First-principles data

## Mg₃IrO₆ (space group R3̄)
DFT-r2SCAN results
r²SCAN fraction of the positive part of CTE(300 K) compensated by modes with γ_i < 0: 0.00 %
direction-averaged CLTE at room temperature (full QHA with r2SCAN): 9.6 10⁻⁶/K

## RhPt2 (space group P-3m1), (0001) surface
r2SCAN+D3 results
surface energy: 1.98 J m⁻²

## CsCl-type PdBe
DFT-r2SCAN results
magnetization M: 0.00 μB/atom

## Zr₂Se₃ (space group R3̄)
r2SCAN+rVV10 results
formation energy: -1.58 eV atom⁻¹

## Ta₃Ru₅ (space group Pbam)
DFT-r2SCAN results
G: 120 GPa
E-modulus: 315 GPa

## HfZr2C2 (space group P-3m1)
r2SCAN, from the Fermi surface results
average plasma frequency: 3.06 eV

## CsHfO₂F (space group P4/mmm), (101)-oriented surface
r2SCAN+rVV10 results
surface energy: 0.63 J m⁻²

## MgIn₃SnP₅ (space group Cm)
r2SCAN+rVV10 results
magnetization M: 0.00 μB/atom

## β-silylpotassium
DFT-r2SCAN results
formation energy: -0.19 eV atom⁻¹

## ZnNb₄S₈ (space group F4̄3m), start: r²SCAN, carriers: electrons
G0W0@r2SCAN, with spin-orbit coupling where it matters, at 300 K results
conduction-band density of states mass from G₀W₀: 2.37 m₀

## KRuO3 (space group P63/mmc)
DFT-r2SCAN results
bulk modulus B: 136 GPa

## HoScHg (space group Pnma), (112)-oriented surface
DFT-PBEsol results
surface energy: 1.35 J m⁻²

## LuYGaSbO₇ (space group C2/c)
DFT-r2SCAN results
bulk modulus B: 178 GPa

## Sc2BC2 (space group I4/mmm)
DFT-PBEsol results
formation energy: -0.62 eV atom⁻¹

## Y₂CrN₃ (space group Immm)
DFT-PBEsol results
bulk modulus B: 189 GPa

## KGe2Si5Sb (space group R3m)
r2SCAN+rVV10 results
magnetization M: 0.00 μB/atom

## RbMoSbO₆ (space group Ima2), temperature: 300
DFT-r2SCAN results
c-axis lattice thermal conductivity at room temperature from the Boltzmann transport equation with r2SCAN: 1.70 W/mK

## HfBeSi (space group Pmmm)
optB86b-vdW results
mean atomic volume: 14.1 Å^3/atom

## Rb₂GeCl₆ (space group Fm3̄m)
r2SCAN+rVV10 results
volumetric mass density: 3.20 g/cm³
energy above the lowest-energy combination of other phases: -52 meV/atom
cohesive energy of the solid: 3.22 eV atom⁻¹

## VMnCo₄Ge₂ (space group R3̄m)
DFT-r2SCAN results
G: 101 GPa
E-modulus: 261 GPa

## stillwellite-type BaBAsO₅, element: O, hole: whole
DFT-r2SCAN results
energy separation from the first inflection point to the first maximum: 0.4 eV

## Ti3NbB3O13 (space group R3), (21-31) surface
DFT-r2SCAN results
surface energy: 0.90 J m⁻²

## AgCoPtO₄ (space group Imma), (011)-oriented surface, no spin
DFT-r2SCAN results
remark: may be polar
surface energy: 1.70 J m⁻²

## Pt₂CuAl₆ (space group P3̄m1)
r2SCAN, for the best-conducting or the mean polarisation results
remark: above a zero of ε1 at 2.75 eV that is too damped to count
lowest plasmon energy for the most conductive or the average polarisation: 17.00 eV